| formula | symmetry | system | theory | remark | result |
|---|---|---|---|---|---|
| lanthanum yttrium boride (LaY2B6) | No. 166 | +3% biaxial strain in the (0001) plane, other dimensions held | DFT (LDA) | - | density of states within about 0.2 eV of the Fermi level 0.425 states/eV per atom |
| TlHgBr3 | Pm-3m | - | DFT-PBEsol | - | volume 32.7 Å³ per atom |
| CS2 | No. 167 | - | HSE06+D3 | - | volume 30.3 Å³ per atom |
| BaC4O4 | No. 141 | - | DFT-PBEsol | - | formation energy -1.20 eV per atom |
| indium aluminum sulfide (InAlS3) | No. 221 | - | DFT-PBEsol | without LO-TO splitting | highest zone-center phonon frequency 437 cm⁻¹ |
| OsS2Br12 | No. 12 | at 1.5 GPa | DFT (LDA) | - | largest spin moment on one atom 1.207 μB |
| C6H18Si2Te | C2/c | - | HSE06+BSE | - | binding energy of the lowest direct exciton 1.899 eV; energy of the lowest bright exciton 4.111 eV; refractive index at 589 nm with excitons 1.832 |
| ordered CaNbSn0.5Ge0.5 | No. 63 | -0.5% uniaxial strain along [010] | DFT (r2SCAN) | - | volume 23.5 Å³ per atom |